Simulation summary

Compound  Symmetry  Theory  Calculated band gap [eV]
HfGeO4  #65  GGA-PBE  1.43